Computed values

We ran derived from HSE06, and from the study of self-trapping (r2SCAN+rVV10, with the carrier's self-interaction removed), with any spin-orbit correction on Na7AgSi8O8N8 (P1) and found that its theoretical energy gap, corrected for any spin-orbit coupling, minus the depth of the self-trapped hole (STH) state measured from the VBM is 2.53 eV.
When Mg2PdO4 (Imma) is calculated with a fit to the RPA's screening (on r2SCAN's bands), the inverse screening length μ is 1.36 Å⁻¹.
We ran r2SCAN on YHfRu2 (Fm-3m) and found that its magnetic moment per atom is 0.00 μB/atom.
When Ti4Ru3Pt (Pmmm) is calculated with r2SCAN, the calculated density is 9.74 g/cc, the decomposition energy (negative if stable) is 67 meV atom⁻¹, the atomization energy per atom is 6.23 eV per atom and the DOS at the Fermi level is 0.81 per eV per atom.
When Ba2Ac2GeSe2S (Pmma) is calculated with r2SCAN, the atomic volume is 34.2 Å^3/atom.
We ran r2SCAN with the RPA's correction on the neutral Fe vacancy (V_Fe) in TiWFe4Al2 (P4/mmm) and found that its iron vacancy energy E_vac with the random-phase approximation (RPA) correction is 1.69 eV.
When Lu2Ni2O7 (C2/m) is calculated with r2SCAN+U, the maximum local moment m_max is 1.70 Bohr magnetons, the μ_0M_s is 0.00 T and the ferromagnetic stabilization energy relative to the lowest competing magnetic order is -15 meV per magnetic atom.
We ran r2SCAN+rVV10 on Y4As2S3 (P-3m1) and found that its magnetic moment per atom is 0.00 μB/atom.
When SrCa3Y2Hf8Cu3Te6 (Cmmm) is calculated with r2SCAN, the enthalpy of formation is -0.96 eV per atom.
When a (116)-oriented surface of NbV3Re4 (I4/mmm) is calculated with r2SCAN, the E_vac − EF is 4.43 eV.
We ran r2SCAN+U on CeNi2O4 (P4/nmm) and found that its atomic volume is 11.2 Å^3/atom.
We ran r2SCAN+U on PbV2O7 (R-3c) and found that its decomposition energy (negative if stable) is 32 meV atom⁻¹.
When YTh3C4 (R-3m) is calculated with r2SCAN, the magnetic moment per atom is 0.00 μB/atom.
When Rb3Mo10N15 (Amm2) is calculated with r2SCAN, the calculated density is 6.63 g/cc, the atomization energy per atom is 5.17 eV per atom and the DOS at the Fermi level is 0.31 per eV per atom.
When Mn2GaO6 (Pnnm) is calculated with r2SCAN, the calculated density is 5.37 g/cc, the decomposition energy (negative if stable) is 101 meV atom⁻¹, the atomization energy per atom is 4.75 eV per atom and the DOS at the Fermi level is 0.53 per eV per atom.
We ran r2SCAN+rVV10 on ordered IrTe1.5S0.5 (P6_3/mmc) (no spin) and found that its calculated density is 9.76 g/cc, its atomization energy per atom is 4.60 eV per atom and its DOS at the Fermi level is 0.311 per eV per atom.
When TiCu2Zn (Fm-3m) is calculated with r2SCAN, the shear modulus is 60 GPa and the elastic modulus is 159 GPa.
When NiAlO(AsO4) (C2/c) is calculated with r2SCAN+U, the K0 is 138 GPa.
We ran r2SCAN+rVV10 on AgZnGaSe3 (Cm) and found that its enthalpy of formation is -0.60 eV per atom.
When L12 Cu3Al is calculated with r2SCAN, the atomic volume is 12.1 Å^3/atom.
When a (31-4)-oriented surface of In2SnO5 (C2/c) is calculated with r2SCAN, the surface energy is 1.23 J/m^2.
When Fe5(BO3)4 (P-1) is calculated with r2SCAN+U, the maximum local moment m_max is 4.02 Bohr magnetons, the μ_0M_s is 0.00 T and the ferromagnetic stabilization energy relative to the lowest competing magnetic order is -44.5 meV per magnetic atom.
When Cr4GaB4 (P-4m2) is calculated with r2SCAN, the magnetic moment per atom is 0.00 μB/atom.
We ran r2SCAN on VW4Ge2Si (I4/mcm) and found that its enthalpy of formation is -0.08 eV per atom.